Simulation summary

| Formula | Symmetry | Theory | Relative volume change on filling with hydrogen [%] | Mean binding energy of hydrogen atoms occupying interstitial voids [eV/atom] | Number of H atoms inserted per formula unit | Decomposition energy after filling with hydrogen (negative if stable) [meV atom⁻¹] | Average binding energy of inserted H [eV] |
|---|---|---|---|---|---|---|---|
| V2UO6 | P-31m, no. 162 | r²SCAN+U | 5.2 | 1.01 | 1 | 24 | 1.01 |